Computed values

Calculations on hexagonal Ti2SiN in P6_3/mmc (spin-orbit: if heavy) with r²SCAN yield an intrinsic (phonon-limited) resistivity along the easy transport direction at 300 K of 9.59 micro-ohm cm, a ρ_max/ρ_min over crystal directions of 4.52, a phonon-limited resistivity at 77 K from the Ziman formula (r2SCAN, including any spin-orbit correction) of 1.14 micro-ohm cm, a relative increase in electron-phonon resistivity with temperature at 300 K in r²SCAN (spin-orbit correction included, if any) of 0.434 % per K, a Drude relaxation time at 300 K (r2SCAN, with any spin-orbit correction) of 15.5 fs and a plasma frequency (r2SCAN, with any SOC correction) of 4.94 eV.
Calculations on rhombohedral iridium platinum beryllium silicide (Ir7Pt9BeSi7) in R3m with r²SCAN yield a K0 of 250 GPa.
Calculations on orthorhombic cesium potassium magnesium chloride (CsKMgCl4) in Pnma with r²SCAN yield a mass per unit volume of 2.09 g/cc, a ΔE vs. competing phases of 51 meV/atom and a cohesive energy per atom of 3.42 eV per atom.
With r²SCAN, we obtain for Mg8TiSn7N16 in P1 a total magnetic moment per atom of 0.00 μ_B/atom.
With r2SCAN+U, we obtain for triclinic titanium vanadium oxide (Ti5V2O13) in P-1 (remark: the magnetic order is undecided) a total magnetic moment per atom of 0.20 μ_B/atom.
With r²SCAN, we obtain for rocksalt MgS (temperature: 300) a largest principal value of the r2SCAN BTE lattice thermal conductivity tensor at 300 K of 16.96 W m⁻¹ K⁻¹, an isotropic average of the lattice thermal conductivity tensor at 300 K without isotopic disorder (phonon Boltzmann equation, r2SCAN meta-GGA) of 17.87 W m⁻¹ K⁻¹, a relative weight of four-phonon processes in the scattering of heat-conducting phonons at 300 K (r2SCAN Boltzmann transport) of 21.1 %, a r2SCAN BTE mean free path Λ50 at 50% thermal conductivity accumulation at 300 K of 18.1 nm, a κ_lat along the a axis at 300 K from the phonon Boltzmann equation in r2SCAN of 16.96 W m⁻¹ K⁻¹ and a b-axis κl at T = 300 K obtained by solving the BTE with the r²SCAN functional of 16.96 W m⁻¹ K⁻¹.
With r2SCAN+DMFT at 600 K with no U on the anions, we obtain for monoclinic scandium hafnium tantalum nitride (Sc7Hf2TaN10) in P2/m (double counting: following, bands: r2scan, kelvin: 600, wavelength: 633) a paramagnetic gap from the DMFT optics calculation of 0.0 eV, a reflectance at a wavelength of 633 nm from dynamical mean-field theory of 61 %, an α(633 nm) from DMFT of 35.4 per μm, a ∫σ_DMFT(ω)dω/∫σ_band(ω)dω for ħω below 0.5 eV of 102 %, a fraction of incident solar energy absorbed by the flat metal surface in DMFT of 41 % and a DMFT luminous transmittance of a 10 nm thick film of 85 %.
With HSEsol, we obtain for triclinic potassium yttrium tin sulfide (KYSnS4) in P-1 a calculated energy band gap of 2.53 eV.